Computed values

1. In3 O4 Ta1 (space group No. 44): r²SCAN electron effective mass m* 0.44 m₀
2. Ag1 Al3 P2 Te2 (space group No. 115): HISS electron effective mass m* 0.40 m₀
3. Ag2 O6 Te1 Zn2 (space group No. 12): LDA electron effective mass m* 0.46 m₀
4. Al1 Ga2 P3 Si3 (space group No. 8): r²SCAN+D4 (remark: doubtful) electron effective mass m* 0.34 m₀
5. BaSrZr2O6 (space group I-42m): GGA-PBEsol electron effective mass m* 0.70 m₀
6. Ba2 Ca1 S2 Se2 Sr1 (space group No. 10): HSE06 (remark: doubtful) electron effective mass m* 0.42 m₀
7. S4 Sb4 Se4 Si1 (space group No. 44): GGA-PBEsol (remark: doubtful) electron effective mass m* 0.25 m₀
8. Al2 As2 Ga1 In1 Sb2 (space group No. 8): r²SCAN electron effective mass m* 0.12 m₀
9. potassium gallium disulfide (space group No. 33): r²SCAN electron effective mass m* 0.42 m₀
10. CaBi2O6 (space group P-31m): r²SCAN electron effective mass m* 0.37 m₀
11. Rb2TeCl4I2 (space group I4/m): AM05 electron effective mass m* 0.66 m₀
12. Mg1 P2 (space group No. 33): HSE06 electron effective mass m* 0.48 m₀
13. Cl6 K1 Mg1 Sb1 (space group No. 149): r²SCAN+D3(BJ) electron effective mass m* 1.37 m₀
14. YAgZrS4 (space group Imma): SCAN electron effective mass m* 0.35 m₀
15. Cd2 Mg1 Se1 Te2 (space group No. 1): HSE06 electron effective mass m* 0.14 m₀
16. S1 Sb2 Te2 (space group No. 6), nanosheet, 2-layer: HSE06+D3 electron effective mass m* 0.15 m₀
17. Cs4Bi2O5 (space group Cm): GGA-PBEsol (remark: doubtful: two programs disagree under PBEsol) electron effective mass m* 1.20 m₀
18. Sr4CaS5 (space group I4/mmm): mBEEF (remark: doubtful) electron effective mass m* 0.45 m₀
19. C2 F6 O6 S2 Zn1 (space group No. 148), nanosheet, 2-layer: HSE06+D3 electron effective mass m* 1.13 m₀
20. Pb4 Se5 Sn1 (space group No. 71): r²SCAN (remark: doubtful) electron effective mass m* 0.13 m₀
21. Au3TaSeS3 (space group R3m): GGA-PBEsol electron effective mass m* 0.20 m₀
22. titanium trisulphide (space group No. 63), nanosheet, 3-layer: HISS electron effective mass m* 0.55 m₀
23. Br1 Ca3 Cl2 P1 (space group No. 123): GGA-PBEsol electron effective mass m* 0.38 m₀
24. Ca2 Mg1 S3 (space group No. 164): LDA electron effective mass m* 0.48 m₀